Formula & Case & Method & Remark & Initial-state O 1s binding energy relative to the average for oxygen in the defect-free film [eV] & O 1s BE shift (initial state only, same atom, defective minus pristine) [eV] \\
\hline
non-crystalline InGaZnO4 formed by cooling at 3 kelvin per picosecond & O atom (bonded to 2 In and 2 Zn; to 1 In and 2 Zn without the defect; 3.79 Å from the defect) at an O vacancy holding one H (charge +1; as H on metal; the missing O was bonded to 2 Ga and 1 Zn; nearest metals Ga at 1.7 Å, Zn at 1.8 Å, Ga at 2.1 Å, Zn at 3.6 Å and In at 3.6 Å) & r2SCAN meta-GGA & not checked against measurements; a learned potential made the glass; includes a lasting rearrangement of the glass; without the cell's charged background, about 0.2 eV higher per unit of positive charge; with the core hole its sign may differ & -0.16 & 0.19 \\